Calculated properties

At the DFT (r2SCAN) level, ScNi2Ga (#194) shows a small-sphere absorption in water over the 400–700 nm range of 20 μm²/μm³ and a small-sphere absorption in water over the 700–1350 nm range of 5.6 μm²/μm³.
According to DFT (r2SCAN), MnNi4Pt (#216) has a small-sphere absorption in water over the 400–700 nm range of 13 μm²/μm³ and a small-sphere absorption in water over the 700–1350 nm range of 4.4 μm²/μm³.
According to DFT (r2SCAN), Pd6BiTe (#123) has a small-sphere absorption in water over the 400–700 nm range of 15 μm²/μm³ and a small-sphere absorption in water over the 700–1350 nm range of 4.5 μm²/μm³.
At the DFT (r2SCAN) level, Ti3MoAu (#63) shows a small-sphere absorption in water over the 400–700 nm range of 11 μm²/μm³ and a small-sphere absorption in water over the 700–1350 nm range of 3.3 μm²/μm³.
At the DFT (r2SCAN) level, Ni2InGa5 (Immm) shows a small-sphere absorption in water over the 400–700 nm range of 12 μm²/μm³ and a small-sphere absorption in water over the 700–1350 nm range of 3.1 μm²/μm³.
At the r²SCAN+rVV10 level, Ra3Mg2Sb4 (#12) shows a small-sphere absorption in water over the 400–700 nm range of 6.5 μm²/μm³ and a small-sphere absorption in water over the 700–1350 nm range of 1.0 μm²/μm³.
According to r²SCAN+rVV10, InTeSe3 (#11) has a small-sphere absorption in water over the 400–700 nm range of 13 μm²/μm³ and a small-sphere absorption in water over the 700–1350 nm range of 2.4 μm²/μm³.
At the r²SCAN+rVV10 level, PtTe2I (#12) shows a small-sphere absorption in water over the 400–700 nm range of 14 μm²/μm³ and a small-sphere absorption in water over the 700–1350 nm range of 6.4 μm²/μm³.
At the DFT (r2SCAN) level, RhIrPt2 (I-4m2) shows a small-sphere absorption in water over the 400–700 nm range of 7.5 μm²/μm³ and a small-sphere absorption in water over the 700–1350 nm range of 1.5 μm²/μm³.
At the DFT (r2SCAN) level, Mg2IrAu (#139) shows a small-sphere absorption in water over the 400–700 nm range of 19 μm²/μm³ and a small-sphere absorption in water over the 700–1350 nm range of 4.8 μm²/μm³.
At the r²SCAN+rVV10 level, Tl3Ag2PaSe6 (#12) shows a small-sphere absorption in water over the 400–700 nm range of 12 μm²/μm³ and a small-sphere absorption in water over the 700–1350 nm range of 6.1 μm²/μm³.
According to DFT (r2SCAN), Mg4Ni2Ga3 (#12) has a small-sphere absorption in water over the 400–700 nm range of 15 μm²/μm³ and a small-sphere absorption in water over the 700–1350 nm range of 4.6 μm²/μm³.
According to DFT (r2SCAN), Ti2Ni2Cu3 (#12) has a small-sphere absorption in water over the 400–700 nm range of 8.7 μm²/μm³ and a small-sphere absorption in water over the 700–1350 nm range of 4.4 μm²/μm³.
At the DFT (r2SCAN) level, Mg3Ir5Si2 (#127) shows a small-sphere absorption in water over the 400–700 nm range of 20 μm²/μm³ and a small-sphere absorption in water over the 700–1350 nm range of 6.1 μm²/μm³.
According to DFT (r2SCAN), ScZr4Ru (#12) has a small-sphere absorption in water over the 400–700 nm range of 11 μm²/μm³ and a small-sphere absorption in water over the 700–1350 nm range of 4.2 μm²/μm³.
According to DFT (r2SCAN), BaSrCa4 (#216) has a small-sphere absorption in water over the 400–700 nm range of 85 μm²/μm³ and a small-sphere absorption in water over the 700–1350 nm range of 7.0 μm²/μm³.
At the DFT (r2SCAN) level, Y3PdGa12 (#123) shows a small-sphere absorption in water over the 400–700 nm range of 10 μm²/μm³ and a small-sphere absorption in water over the 700–1350 nm range of 3.2 μm²/μm³.
According to DFT (r2SCAN), Lu2Au (#62) has a small-sphere absorption in water over the 400–700 nm range of 21 μm²/μm³ and a small-sphere absorption in water over the 700–1350 nm range of 5.9 μm²/μm³.
According to DFT (r2SCAN), BaSn2 (#227) has a small-sphere absorption in water over the 400–700 nm range of 22 μm²/μm³ and a small-sphere absorption in water over the 700–1350 nm range of 3.7 μm²/μm³.
According to DFT (r2SCAN), RhAl5 (#51) has a small-sphere absorption in water over the 400–700 nm range of 9.3 μm²/μm³ and a small-sphere absorption in water over the 700–1350 nm range of 3.2 μm²/μm³.
According to DFT (r2SCAN), Ca2Pt4Ge3Sb (#115) has a small-sphere absorption in water over the 400–700 nm range of 28 μm²/μm³ and a small-sphere absorption in water over the 700–1350 nm range of 5.0 μm²/μm³.
According to DFT (r2SCAN), Ba3Zn2Sn3 (Cmcm) has a small-sphere absorption in water over the 400–700 nm range of 12 μm²/μm³ and a small-sphere absorption in water over the 700–1350 nm range of 3.1 μm²/μm³.
At the DFT (r2SCAN) level, RhZn2 (Cmcm) shows a small-sphere absorption in water over the 400–700 nm range of 18 μm²/μm³ and a small-sphere absorption in water over the 700–1350 nm range of 4.6 μm²/μm³.
At the DFT (r2SCAN) level, SrPt2Al (#166) shows a small-sphere absorption in water over the 400–700 nm range of 26 μm²/μm³ and a small-sphere absorption in water over the 700–1350 nm range of 4.4 μm²/μm³.